formula & case & theory & remark & result \\
\hline
gas-phase reaction InEt3 → InEt2 + Et & - & ωB97M-V//PBE0-D3(BJ) in PySCF & not checked against measurements & bond dissociation enthalpy, ΔH_298 241.9 kJ/mol \\
gas-phase reaction GaMe2I → GaMe2 + I & - & ωB97M-V//PBE0-D3(BJ) & not checked against measurements & bond dissociation enthalpy, ΔH_298 319.4 kJ/mol; Gibbs free energy of reaction at 298 K and 1 bar 281 kJ/mol; Gibbs free energy of reaction at 500 K and 1 bar 254 kJ/mol; Gibbs free energy of reaction at 700 K and 1 bar 227 kJ/mol \\
gas-phase reaction Fe(tfac)2 → Fe(tfac) + tfac & tfac: trifluoroacetylacetonato & ωB97M(2)//PBE0-D3(BJ) & not checked against measurements; a ground state's spin is unsure & bond dissociation enthalpy, ΔH_298 487.8 kJ/mol \\
gas-phase reaction GeCl3(Me-amd) → GeCl3 + Me-amd & Me-amd: N,N'-dimethylacetamidinato & PBE0-D3(BJ) & not checked against measurements & bond dissociation enthalpy, ΔH_298 310.2 kJ/mol; reaction entropy at 298 K and 1 bar 195 J/(mol K) \\
gas-phase reaction Ir(dmap)3 → Ir(dmap)2 + dmap & dmap: 1-dimethylamino-2-propoxo & ωB97M(2)//PBE0-D3(BJ) & not checked against measurements; the functionals disagree widely & bond dissociation enthalpy, ΔH_298 251.7 kJ/mol \\
gas-phase reaction SnF(OH)3 → Sn(OH)3 + F & - & r2SCAN-D4//PBE0-D3(BJ) & - & bond dissociation enthalpy, ΔH_298 459.9 kJ/mol \\
gas-phase reaction InCl2(NiPr2) → InCl2 + NiPr2 & - & CCSD(T)//PBE0-D3(BJ) & not checked against measurements & bond dissociation enthalpy, ΔH_298 243.4 kJ/mol \\
gas-phase reaction Cr(C2Me2)(CO)5 → Cr(CO)5 + butyne & C2Me2: 2-butyne, butyne: 2-butyne & ωB97M-V//PBE0-D3(BJ) & this method missed its lab check & bond dissociation enthalpy, ΔH_298 96.2 kJ/mol; Gibbs free energy of reaction at 298 K and 1 bar 46 kJ/mol; Gibbs free energy of reaction at 500 K and 1 bar 12 kJ/mol; Gibbs free energy of reaction at 700 K and 1 bar -22 kJ/mol \\
gas-phase reaction SnMe3(OMe) → SnMe2(OMe) + Me & - & CCSD(T)//PBE0-D3(BJ) & - & bond dissociation enthalpy, ΔH_298 289.9 kJ/mol \\
gas-phase reaction Cr(C6H6)2 → Cr(C6H6) + C6H6 & - & r2SCAN-D4//PBE0-D3(BJ) & not checked against measurements & bond dissociation enthalpy, ΔH_298 249.3 kJ/mol \\
gas-phase reaction MnI → Mn + I & - & CCSD(T)//PBE0-D3(BJ) & - & bond dissociation enthalpy, ΔH_298 209.5 kJ/mol \\
gas-phase reaction ZrHCl3 → ZrHCl2 + Cl & - & ωB97M-V//PBE0-D3(BJ) & not checked against measurements & bond dissociation enthalpy, ΔH_298 494.4 kJ/mol; Gibbs free energy of reaction at 298 K and 1 bar 451 kJ/mol; Gibbs free energy of reaction at 500 K and 1 bar 422 kJ/mol; Gibbs free energy of reaction at 700 K and 1 bar 393 kJ/mol \\